RuCo₂NiSi₈ in Pmmm was studied in DFT (PBEsol), where its density of states within about 0.4 eV of the Fermi level equals 0.338 states/eV per atom, its shear modulus (Hill average) equals 64.61 GPa and its Young's modulus (Hill average) equals 173.8 GPa.
Within DFT (PBEsol), NaLiS2 in P3m1 (-0.75% biaxial strain in the (0001) plane) is found to have a lattice constant a of 4.193 Å, a lattice constant c of 9.858 Å, a density of 2.081 g/cm³, a mean distance to the nearest neighbour of 2.440 Å, a shortest distance from Li to its first shell of neighbours of 2.632 Å and a longest distance from Li to its first shell of neighbours of 2.735 Å.